First-principles data

Calculations on the Pt_Co defect in cubic UCo (I213, cubic) (1 out of 16) with LDA yield a substitution energy of -0.18 eV.
With WC, we obtain for the Sb_Se defect in tetragonal Ba5Bi2OSe (P4/mmm, tetragonal) (1 out of 4) (remark: doubtful) a substitution energy of 2.24 eV.